Calculations on HfCd4Pb2O8 in I4/mmm, no. 139 with r²SCAN yield a mean atomic volume of 15.3 Å³ per atom.
With r²SCAN, we obtain for a (-112)-oriented surface of IrFe3Ca2Si4 in P1, no. 1 a surface energy γ of 1.36 J m⁻².
Calculations on Mo2ZrO6 in P-31m, no. 162 with r²SCAN yield an E_f of -2.50 eV/atom.
Calculations on Fe4Nb4TaAs4 in I4/m, no. 87 (double counting: fixed, bands: pbesol, kelvin: 600) with PBEsol+DMFT at 600 K with a fixed double counting, paramagnetic yield a DMFT-calculated electronic gap of the paramagnet of 0.0 eV, a mass enhancement m*/m from DFT+DMFT of 1.99, a γ_DMFT per f.u. of 83.1 mJ/(mol K²), a largest long-time local moment (z component, paramagnetic DMFT) of 0.99 μ_B and a maximum instantaneous local moment along a single axis (DMFT) of 2.02 μ_B.
Calculations on In2FeMnO6 in P31m, no. 157 with r2SCAN+U yield a calculated density of 6.19 g cm⁻³ and an energy above the convex hull of competing phases of 11 meV/atom.
With r²SCAN, we obtain for Y3WN5 in C2/m an E_f of -1.36 eV/atom.
When BeCO3 (phase not stated) is measured, the formation enthalpy is -245 kcal/mol (298.15 K). With r²SCAN, we obtain for BeCO3 in R-3c, no. 167 an E_f of -1.78 eV/atom.
Calculations on MoKO2 in P-1, no. 2 with r²SCAN yield an elastic shear modulus of 59 GPa and a Young's modulus E of 151 GPa.
Calculations on a (10-1)-oriented surface of Nb2O3 in C2/c, no. 15 with r²SCAN yield a work function φ of 3.33 eV.
Calculations on NiNbB in Pnma, no. 62 with r²SCAN yield a calculated density of 8.21 g cm⁻³, an energy above the convex hull of competing phases of -14 meV/atom, a cohesive energy of the solid of 6.38 eV/atom and a N(E_F) of 0.13 per eV per atom.
With r2SCAN+rVV10, we obtain for SiTe2 in Cmmm, no. 65 (spin polarization neglected) a mean atomic volume of 32.6 Å³ per atom.
With HSE, we obtain for manganosite (MnO) a calculated E_g (direct) of 3.66 eV.
In the lab, VC (Fm-3m) shows a formation enthalpy of -100.83 kJ/mol, or -0.52254 eV/atom (298 K). Calculations on B1 VC (spin polarization neglected) with r²SCAN yield an E_f of -0.53 eV/atom.
With HSE, we obtain for In3CuO6 in Ia-3, no. 206 a calculated E_g (direct) of 2.23 eV.
With r2SCAN+U, we obtain for MnLa2SrO6 in P21/c, no. 14 a calculated density of 6.14 g cm⁻³ and an energy above the convex hull of competing phases of 67 meV/atom.
With r2SCAN+rVV10, from the Fermi surface, we obtain for LaIrCl in P-3m1 a mean free-carrier plasma frequency ω_pl of 0.99 eV.